Crystal & Space group & Case & Method & Result \\
\hline
Dy3Cu4Ge4 & Immm & - & r2SCAN & modulus of rigidity 75.2 GPa; Young's modulus E 183 GPa; Poisson's coefficient ν 0.22; density ρ 8.98 g/cm^3; incompressibility K 109 GPa; universal elastic anisotropy (A_U) 0.10 \\
C6H2O2Br4 & #14 & - & r2SCAN+rVV10 & E above hull 221 meV atom⁻¹; cohesive energy 4.64 eV per atom; density ρ 3.19 g/cm^3 \\
Zr3FeAu & Fmmm & - & r2SCAN & cell volume per atom 19.8 Å³/atom \\
Sr3La2Ge4 & P21/c & - & r2SCAN & mean Sr Bader volume 21.8 Å^3; mean La Bader volume 25.8 Å^3; mean Ge Bader volume 38.3 Å^3 \\
UOs2Si2 & #139 & - & r2SCAN & U 6d PDOS at E_F (states/eV/U atom) 0.34; U 5f PDOS at E_F (states/eV/U atom) 1.17; Os 5d PDOS at E_F (states/eV/Os atom) 0.57; Si 3p PDOS at E_F (states/eV/Si atom) 0.11 \\
Cs3Pb2I5Br2 & I4/mmm & - & r2SCAN+rVV10 & 5p-projected electron count per Cs site in the occupied bands 6.0; centroid of the occupied Cs 5p PDOS (E_VBM = 0) -8.14 eV; 6s-projected electron count per Pb site in the occupied bands 2.0; centroid of the occupied Pb 6s PDOS (E_VBM = 0) -7.09 eV; 6p-projected electron count per Pb site in the occupied bands 1.6; 5p-projected electron count per I site in the occupied bands 5.5 \\
FrAm2F8 & #12 & - & r2SCAN & computed electronic band gap E_g with SOC included 0.00 eV \\
SrPb3Sn2Se6 & #12 & 119Sn Mössbauer spectroscopy & r2SCAN+rVV10 & Sn isomer shift δ (vs. CaSnO3 or SnO2) 3.78 mm/s; Sn quadrupole splitting 0.03 mm/s; electric field gradient V_zz at Sn -0.28 ×10²¹ V/m²; electric field gradient asymmetry η at the tin nucleus 0.93 \\
RbBeVO4 & #33 & - & r2SCAN shifted to the HSE06 gap & direct optical absorption onset E_onset at 1 μm⁻¹ 5.16 eV; computed absorption edge offset above E_g 0.05 eV; direct optical absorption onset E_onset at 10 μm⁻¹ 5.32 eV; 589 nm absorption coefficient due to k-conserving transitions 0.00 per μm; maximum theoretical PV efficiency for a 0.5-micrometer-thick absorber (direct absorption only) 0.0 % \\
ScGaAl & #194 & - & r2SCAN & Sc 3d PDOS at E_F (states/eV/Sc atom) 0.66; Ga 4s PDOS at E_F (states/eV/Ga atom) 0.021; Ga 4p PDOS at E_F (states/eV/Ga atom) 0.14; Al 3p PDOS at E_F (states/eV/Al atom) 0.20 \\
KLi2Pu2O7 & #12 & - & r2SCAN & E above hull 91 meV atom⁻¹; cohesive energy 5.12 eV per atom; density ρ 6.72 g/cm^3 \\
YZrSb & #129 & - & r2SCAN+rVV10 & Fermi-level density of states 0.69 per eV per atom \\
In2CrPuO8 & #65 & - & r2SCAN+U & mean Bader charge on indium atoms 2.02 e; mean Bader charge on chromium atoms 2.11 e; mean Bader charge on plutonium atoms 2.69 e; mean Bader charge on oxygen atoms -1.11 e \\
TaHTeSe & #160 & - & r2SCAN & bandgap (r2SCAN, SOC not included) 1.56 eV \\
Ca3AcTi4O12 & #6 & - & r2SCAN+U & electric field gradient V_zz at Ac 13.3 ×10²¹ V/m²; electric field gradient asymmetry η at the actinium nucleus 0.41 \\
Ni10Ga6B & P-31m & - & r2SCAN & width of the hyperbolic region 0.00 eV; mean imaginary dielectric constant ε₂ due to interband transitions at wavelengths of 800 to 2500 nm 31 \\
MoCoIr2 & #40 & - & r2SCAN & mean Mo Bader volume 12.1 Å^3; mean Co Bader volume 10.6 Å^3; mean Ir Bader volume 16.0 Å^3 \\
HfZr2NiCu2Al3 & #38 & - & r2SCAN & mean Hf Bader volume 15.1 Å^3; mean Zr Bader volume 14.8 Å^3; mean Ni Bader volume 24.1 Å^3; mean Cu Bader volume 22.1 Å^3; mean Al Bader volume 10.7 Å^3 \\
Zr2Au3Ga & #69 & - & r2SCAN & minimum Au–Ga interatomic distance 2.58 Å; minimum Zr–Zr interatomic distance 2.91 Å \\
KAg2MoBr8 & P-1 & - & r2SCAN+U+rVV10 & Ag 4d PDOS at E_F (states/eV/Ag atom) 0.38; Mo 4d PDOS at E_F (states/eV/Mo atom) 0.56; Br 4p PDOS at E_F (states/eV/Br atom) 0.47 \\
Rb2CdH4 & #62 & - & r2SCAN with spin–orbit coupling & spin-splitting energy ΔE (VB) 0.00 meV; spin-splitting parameter α of the valence band 0.00 eV Å; conduction band spin-splitting energy 0.00 meV; spin-splitting coefficient α_CB 0.00 eV Å \\
Mg5CrS6 & #12 & - & r2SCAN & density ρ 2.90 g/cm^3 \\
alpha-molybdenum disilicide & - & - & r2SCAN & minimum Si–Si interatomic distance 2.58 Å; minimum Mo–Si interatomic distance 2.60 Å \\
EuI3O9 & P21/c & - & HSE06 & computed band gap 2.68 eV \\
K3ErSb2O6 & #164 & - & r2SCAN & heat of formation -2.20 eV per atom \\
MgPtTaO6 & P42nm & - & r2SCAN & minimum Pt–O interatomic distance 1.96 Å; minimum Ta–O interatomic distance 1.96 Å; minimum Mg–O interatomic distance 2.05 Å \\
Sc2PTe2 & R-3m & - & r2SCAN+rVV10 & free-carrier plasma frequency 3.18 eV; root-mean-square Fermi velocity 4.58 ×10⁵ m/s; ρ_0λ product 23.6 ×10⁻¹⁶ Ω m²; smallest principal plasma frequency 1.65 eV; ħω_p (max) 3.71 eV; resistivity–mean free path product along the best axis 17.4 ×10⁻¹⁶ Ω m² \\
Pt9CuSb2 & #123 & - & r2SCAN & unscreened intraband plasma energy 2.47 eV; minimum unscreened plasma energy over polarizations 2.17 eV; lowest plasmon energy 19.83 eV; fraction of incident sunlight absorbed by an opaque specimen 38 %; luminous transmittance of a 10 nm thick film 13 %; width of the hyperbolic region 0.00 eV \\
Na2LiIrCl6 & #146 & - & r2SCAN shifted to the HSE06 gap & n_⊥c (λ = 589 nm) 1.79; n (E ∥ c, λ = 589 nm) 1.78 \\
FrSbBrF3 & P-1 & - & r2SCAN & 2p-projected electron count per F site in the occupied bands 5.6; centroid of the occupied F 2p PDOS (E_VBM = 0) -3.92 eV \\
Ca3Zn3In8 & Immm & - & r2SCAN & imaginary part of the dielectric constant due to interband transitions at 3 eV 12; imaginary part of the dielectric constant due to interband transitions at 5 eV 3.8 \\
Zr2BeAs & P21/m & - & r2SCAN & reflectivity at 450 nm 42 %; reflectivity at 550 nm 44 %; reflectivity at 633 nm 46 %; reflectivity at 650 nm 47 % \\